Computed values

Task: estimate the rev-vdW-DF2 result for MoSSe bilayer undergoing AbA BcB → AbA CaC interlayer sliding, layers Se-Mo-S (lower) and S-Mo-Se (upper) counted from the bottom (under +4% biaxial strain, stacking listed bottom to top, anions in uppercase) (remark: not checked against measurements; sensitive to the choice of valence shells).
Answer: interlayer cohesive energy 22.31 meV Å⁻², interlayer sliding barrier 19.93 meV per unit cell, area-normalised energy barrier to interlayer sliding 2.042 meV Å⁻² and interlayer shear strength 533 MPa

Q: What does rev-vdW-DF2 give for a 6-layer stack of WSe$_{2}$ in AbA BcB CaC AbA CaC AbA stacking (anion positions in capital letters, lowest atomic plane first) (remark: not checked against measurements; sensitive to the choice of valence shells)?
A: The binding energy per interface between layers is 22.49 meV Å⁻².

Q: What does optB86b-vdW give for a bilayer of BiTeCl (Cl-Bi-Te from the bottom) on BiTeCl (Te-Bi-Cl from the bottom) sliding from AbC AcB to AbC BaC stacking (anion positions in capital letters, lowest atomic plane first) (remark: not checked against measurements; sensitive to the choice of valence shells)?
A: The interlayer cohesive energy is 15.46 meV Å⁻², the interlayer sliding barrier is 25.04 meV per unit cell, the area-normalised energy barrier to interlayer sliding is 1.612 meV Å⁻² and the interlayer shear strength is 338 MPa.

Task: estimate the rev-vdW-DF2 result for 4-layer InSe with AbbA CaaC AbbA BccB stacking (anion positions in capital letters, lowest atomic plane first) (remark: not checked against measurements; sensitive to the choice of valence shells).
Answer: binding energy per interface between layers 15.86 meV Å⁻²

Task: estimate the LDA result for a bilayer of MoSiGeN4 (N-Si-N-Mo-N-Ge-N from the bottom) on MoSiGeN4 (N-Ge-N-Mo-N-Si-N from the bottom) sliding from AbBcBbA BcCaCcB to AbBcBbA CaAbAaC stacking (anion positions in capital letters, lowest atomic plane first) (remark: not checked against measurements; the LDA lacks long-range dispersion).
Answer: interlayer cohesive energy 9.61 meV Å⁻²

Task: estimate the optB86b-vdW result for a stack of α-In2Se3 (fourfold side up), α-In2Se3 (fourfold side down) and α-In2Se3 (fourfold side down) (bottom to top) in AcBbA CbBaC AbBcA stacking (anion positions in capital letters, lowest atomic plane first) (remark: not checked against measurements; rough, as the gap is nearly or fully closed; sensitive to the choice of valence shells).
Answer: binding energy per interface between layers 19.70 meV Å⁻²

Q: What does optB86b-vdW give for an antiparallel bilayer of CdI2-type ZnBr2 on SnS2 sliding from AbC AcB to AbC BaC stacking (site letters run upward, cations lowercase and anions uppercase, layers constrained to equal in-plane lattice constants) (remark: not checked against measurements; sensitive to the choice of valence shells)?
A: The layer–layer binding energy per unit area, AbC AcB stacked is 18.16 meV Å⁻², the interlayer sliding barrier, starting from the AbC AcB stacking is 14.59 meV per unit cell, the interlayer sliding barrier per area (AbC AcB start) is 1.235 meV Å⁻², the interlayer sliding barrier, starting from the AbC BaC stacking is 12.87 meV per unit cell and the maximum interlayer shear stress for sliding out of AbC AcB stacking is 287 MPa.

Task: estimate the optB86b-vdW result for a 4-layer stack of H-MoTe2 in AbA BcB CbC BcB stacking (anion positions in capital letters, lowest atomic plane first) (remark: not checked against measurements; sensitive to the choice of valence shells).
Answer: binding energy per interface between layers 25.73 meV Å⁻²

Q: What does optB86b-vdW give for the ZrS$_{2}$ monolayer supported on a polar α-In$_{2}$Se$_{3}$-like In$_{2}$Te$_{3}$ monolayer (2×2 on √3×√3 R30°, polar layer lattice-matched by strain and polarized toward ZrS$_{2}$, contact on its tetrahedral side) (remark: not checked against measurements; rough, as the gap is nearly or fully closed; sensitive to the choice of valence shells)?
A: The interlayer cohesive energy is 18.99 meV Å⁻² and the interlayer distance between facing atomic planes is 3.290 Å.

Task: estimate the LDA result for an antiparallel bilayer of CdI2-type ZnBr2 on ZrSe2 sliding from AbC AcB to AbC BaC stacking (site letters run upward, cations lowercase and anions uppercase, layers constrained to equal in-plane lattice constants) (remark: not checked against measurements; rough, as the gap is nearly or fully closed; the LDA lacks long-range dispersion).
Answer: layer–layer binding energy per unit area, AbC AcB stacked 10.14 meV Å⁻²

Q: What does optB86b-vdW give for a van der Waals stack of 4 WS$_{2}$ monolayers in the order AbA, BcB, CaC, BcB (anion positions in capital letters, lowest atomic plane first) (remark: not checked against measurements; this method probably binds layers somewhat too strongly)?
A: The binding energy per interface between layers is 25.06 meV Å⁻².

Task: estimate the optB86b-vdW result for a parallel bilayer of GaSe-type AlSe on HfSe2 sliding from AbC AbbA to AbC BccB stacking (site letters run upward, cations lowercase and anions uppercase, layers constrained to equal in-plane lattice constants) (remark: not checked against measurements; sensitive to the choice of valence shells).
Answer: interlayer binding energy (in AbC AbbA stacking) 20.85 meV/Å², sliding barrier height leaving AbC AbbA stacking 22.99 meV per unit cell, ΔE$_{slide}$/A out of AbC AbbA stacking 1.898 meV Å⁻², interlayer sliding barrier for sliding away from AbC BccB stacking 6.75 meV per unit cell and peak interlayer shear stress (out of AbC AbbA stacking) 387 MPa

Q: What does LDA give for a bilayer of ZrSSe (S-Zr-Se from the bottom) sliding from AbC AbC to AbC BcA stacking (sites lettered from the bottom, anions in capitals) (remark: not checked against measurements; the LDA lacks long-range dispersion)?
A: The interlayer binding energy for AbC AbC stacking is 13.72 meV Å⁻².

Q: What does optB86b-vdW give for a 3-layer stack of MoS2 in AbA BcB AbA stacking (sites lettered from the bottom, anions in capitals) (remark: not checked against measurements; this method probably binds layers somewhat too strongly)?
A: The binding energy per interface between layers is 25.18 meV Å⁻².

Q: What does LDA give for a SnS$_{2}$-supported ZrSSe layer (S-Zr-Se bottom to top) under the AbC AbC → AbC BcA sliding transition (site letters run upward, cations lowercase and anions uppercase, layers constrained to equal in-plane lattice constants) (remark: not checked against measurements; the LDA lacks long-range dispersion)?
A: The interlayer binding energy for AbC AbC stacking is 12.05 meV Å⁻².

Task: estimate the r2SCAN+rVV10 result for a bilayer of WSiGeN4 (N-Si-N-W-N-Ge-N from the bottom) on WSi2N4 sliding from AbBcBbA BaAcAaB to AbBcBbA CbBaBbC stacking (site letters run upward, cations lowercase and anions uppercase, layers constrained to equal in-plane lattice constants) (remark: not checked against measurements).
Answer: interlayer binding energy (in AbBcBbA BaAcAaB stacking) 30.23 meV/Å², sliding barrier (out of AbBcBbA BaAcAaB stacking) 45.44 meV per unit cell, sliding barrier per area (out of AbBcBbA BaAcAaB stacking) 6.159 meV/Å², sliding barrier (out of AbBcBbA CbBaBbC stacking) 0.59 meV per unit cell and peak interlayer shear stress (out of AbBcBbA BaAcAaB stacking) 1289 MPa

Q: What does optB86b-vdW give for a parallel bilayer of GaSe-type AlTe sliding from AbbA BccB to AbbA CaaC stacking (sites lettered from the bottom, anions in capitals) (remark: not checked against measurements; sensitive to the choice of valence shells)?
A: The interlayer cohesive energy is 18.09 meV Å⁻², the interlayer sliding barrier is 18.50 meV per unit cell, the area-normalised energy barrier to interlayer sliding is 1.283 meV Å⁻² and the interlayer shear strength is 275 MPa.

Q: What does rev-vdW-DF2 give for the PtS$_{2}$ monolayer supported on a polar α-In$_{2}$Se$_{3}$-like Al$_{2}$Te$_{3}$ monolayer (2×2 on √3×√3 R30°, polar layer lattice-matched by strain and polarized toward PtS$_{2}$, contact on its tetrahedral side) (remark: not checked against measurements; rough, as the gap is nearly or fully closed; sensitive to the choice of valence shells)?
A: The interlayer cohesive energy is 14.61 meV Å⁻² and the interlayer distance between facing atomic planes is 3.470 Å.

Task: estimate the optB86b-vdW result for a 3-layer stack of WSi2N4 in AbBcBbA CaAbAaC AbBcBbA stacking (sites lettered from the bottom, anions in capitals) (remark: not checked against measurements; this method probably binds layers somewhat too strongly).
Answer: binding energy per interface between layers 27.48 meV Å⁻²

Task: estimate the optB86b-vdW result for a stack of MoSe2, WSe2 and WSe2 (bottom to top) in AbA BcB AbA stacking (site letters run upward, cations lowercase and anions uppercase, layers constrained to equal in-plane lattice constants) (remark: not checked against measurements; sensitive to the choice of valence shells).
Answer: binding energy per interface between layers 24.74 meV Å⁻²

Q: What does rev-vdW-DF2 give for a 3-layer stack of MoSi2N4 in AbBcBbA CaAbAaC AcCbCcA stacking (anion positions in capital letters, lowest atomic plane first) (remark: not checked against measurements; this method probably binds layers somewhat too strongly)?
A: The binding energy per interface between layers is 24.17 meV Å⁻².

Q: What does optB86b-vdW give for a SnS$_{2}$-supported HfSSe layer (S-Hf-Se bottom to top) under the AbC AbC → AbC BcA sliding transition (site letters run upward, cations lowercase and anions uppercase, layers constrained to equal in-plane lattice constants) (remark: not checked against measurements; sensitive to the choice of valence shells)?
A: The interlayer binding energy for AbC AbC stacking is 20.84 meV Å⁻², the energy barrier for sliding out of AbC AbC stacking is 23.79 meV per unit cell, the ΔE$_{b}$/A for sliding out of AbC AbC stacking is 2.040 meV Å⁻², the E$_{b}$ for sliding from AbC BcA stacking is 6.90 meV per unit cell and the maximum interlayer shear stress for sliding out of AbC AbC stacking is 412 MPa.

Q: What does LDA give for a parallel bilayer of CdI2-type ZnBr2 on ZrS2 sliding from AbC AbC to AbC BcA stacking (site letters run upward, cations lowercase and anions uppercase, layers constrained to equal in-plane lattice constants) (remark: not checked against measurements; the LDA lacks long-range dispersion)?
A: The interlayer binding energy for AbC AbC stacking is 9.81 meV Å⁻².

Task: estimate the optB86b-vdW result for a bilayer of PtSSe (S-Pt-Se from the bottom) on GaS sliding from AbbA BcA to AbbA CaB stacking (site letters run upward, cations lowercase and anions uppercase, layers constrained to equal in-plane lattice constants) (remark: not checked against measurements; sensitive to the choice of valence shells).
Answer: interlayer binding energy (in AbbA BcA stacking) 21.11 meV/Å², interlayer sliding barrier from the AbbA BcA stacking 21.26 meV per unit cell, sliding barrier per area (out of AbbA BcA stacking) 1.886 meV/Å², sliding barrier out of AbbA CaB stacking 16.72 meV per unit cell and peak interlayer shear stress (out of AbbA BcA stacking) 450 MPa